Computed values

At the r2SCAN level, hcp Ru (112̄2)[11̄00] symmetric tilt grain boundary containing F (1 solute atom per 0.95 nm²) (remark: this method missed its lab check) shows a min E_seg vs. substitutional solute in bulk Ru (E_seg < 0: segregation favored) of -0.98 eV.